rVV10 predicts that tellurium at the selenium position (site 2 of 3) in ZrPt2S3Se3 (P3m1, trigonal) (1/12 substitution) has a substitution energy E_sub of 0.28 eV.
GGA-PBEsol predicts that titanium at the vanadium position (site 2 of 2) in HfV2MoO10 (Pmn21, orthorhombic) (1/4 substitution) has a substitution energy E_sub of 0.91 eV.
r²SCAN predicts that phosphorus at the carbon position in HfZrCN (I-4m2, tetragonal) (1/8 substitution) has a substitution energy E_sub of 1.45 eV.
r²SCAN+D4 gives nitrogen at the oxygen position (site 2 of 3) in Sr3Cu2O5 (Immm, orthorhombic) (1/25 substitution) (remark: doubtful: it includes the strain energy of another functional's geometry) a substitution energy E_sub of 4.75 eV.
r²SCAN gives selenium at the tellurium position in bismuth oxytelluride (I4/mmm, tetragonal) (1/5 substitution) a substitution energy E_sub of -0.37 eV.
r²SCAN gives boron at the gallium position (site 6 of 6) in In2Ga6P7As (R3m, rhombohedral) (1/18 substitution) a substitution energy E_sub of 1.67 eV.
HSE gives lanthanum at the scandium position (12-fold site) in Sc3AsTe (P21/m, monoclinic) (1/18 substitution) a substitution energy E_sub of -0.29 eV.
OFR2 predicts that scandium at the calcium position in 6R-calcium disilicide (1/8 substitution) (remark: doubtful: it includes the strain energy of another functional's geometry) has a substitution energy E_sub of 0.36 eV.
GGA-PBEsol predicts that antimony at the silicon position in SrAg2SiTe4 (I222, orthorhombic) (1/4 substitution) has a substitution energy E_sub of 0.92 eV.
HSE gives selenium at the oxygen position (site 3 of 6) in delta′-strontium metasilicate (1/24 substitution) a substitution energy E_sub of 4.96 eV.
GGA-PBEsol predicts that oxygen at the boron position in YFeCo3B (P6/mmm, hexagonal) (1/6 substitution) has a substitution energy E_sub of 0.21 eV.
PET-OMat-S+D3(BJ) (machine-learned potential) gives iridium at the tantalum position in wolframite-type indium tantalate (1/4 substitution) a substitution energy E_sub of 8.73 eV.
GGA-PBEsol predicts that Pb substituting for Mo in Zr2MoRh (P4/mmm) (1 in 8) has a substitution energy E_sub of 0.13 eV.
GGA-PBEsol predicts that indium at the gold position (8-fold site) in Ca2Au3Zn4Sn (C222, orthorhombic) (1/9 substitution) has a substitution energy E_sub of 0.55 eV.
GGA-PBEsol gives carbon at the oxygen position in Sc3ZnO (P63/m, hexagonal) (1/6 substitution) a substitution energy E_sub of 4.88 eV.
r²SCAN gives Ga substituting for Si in Cu7Si (Fm-3m) (1 in 4) a substitution energy E_sub of -0.10 eV.
PET-MAD-S 1.6 (machine-learned potential) gives zinc at the gold position in Ag3AuSe2 (R32, rhombohedral) (1/4 substitution) a substitution energy E_sub of -0.20 eV.
r²SCAN gives cadmium at the magnesium position in zinc-blende magnesium selenide (F-43m, cubic) (1/27 substitution) a substitution energy E_sub of 1.42 eV.
GGA-PBEsol predicts that lead at the palladium position in TiPd2 (I4/mmm, tetragonal) (1/18 substitution) has a substitution energy E_sub of 0.49 eV.
r²SCAN gives bismuth at the tin position (site 1 of 3) in Sr2MgGa3Sn4 (C222, orthorhombic) (1/12 substitution) a substitution energy E_sub of 0.19 eV.
optB88-vdW predicts that vanadium at the yttrium position (site 1 of 2) in bixbyite yttrium oxide (1/16 substitution) (remark: doubtful: it includes the strain energy of another functional's geometry) has a substitution energy E_sub of 4.40 eV.
r²SCAN+rVV10 gives gallium at the tungsten position in scheelite-type barium tungstate (1/8 substitution) a substitution energy E_sub of 9.30 eV.
r²SCAN predicts that lithium at the zinc position in La2Rh4ZnGa3 (P-4m2, tetragonal) (1/4 substitution) has a substitution energy E_sub of 0.38 eV.
HSE predicts that niobium at the hafnium position in dihafnium silicide (I4/mcm, tetragonal) (1/16 substitution) has a substitution energy E_sub of 0.12 eV.
BEEF-vdW gives aluminum at the tin position (4-fold site) in Ca2Pt4ZnSn3 (C222, orthorhombic) (1/9 substitution) (remark: doubtful: it includes the strain energy of another functional's geometry) a substitution energy E_sub of -0.56 eV.
r²SCAN+SOC predicts that platinum at the palladium position in ScPdP (P31m, trigonal) (1/9 substitution) (remark: doubtful: it includes the strain energy of another functional's geometry) has a substitution energy E_sub of -0.02 eV.
HSE predicts that nitrogen at the oxygen position (site 1 of 2) in KSrNb2O6 (Cmmm, orthorhombic) (1/18 substitution) has a substitution energy E_sub of 2.95 eV.
r²SCAN gives O substituting for N (site 3 of 5) in Hf3Zr3CN5 (Pmm2) (1 in 10) a substitution energy E_sub of -1.50 eV.
PET-OMAD-S (machine-learned potential) predicts that silicon at the aluminum position (site 3 of 4) in Ca3YAl8 (P3m1, trigonal) (1/24 substitution) has a substitution energy E_sub of -0.20 eV.
r²SCAN gives Zr substituting for Y in YRhPtSi2 (Cmme) (1 in 6) a substitution energy E_sub of 1.12 eV.
optPBE-vdW gives Pb substituting for Ti (14-fold site) in Ti2Ni (Fd-3m) (1 in 16) a substitution energy E_sub of 0.32 eV.
r²SCAN+rVV10 predicts that C substituting for S (6-fold site) in Bi3TeS2 (P-3m1) (1 in 12) (remark: doubtful) has a substitution energy E_sub of 5.03 eV.